Q: What does PBE+D3 give for Ni₃P (I4̄, #82)?
A: The spin magnetic moment of Ni is 0.00 Bohr magnetons.

Q: What does optB86b-vdW give for La4Ni3O10 (Cmce)?
A: The spin magnetic moment of Ni is 0.46 Bohr magnetons.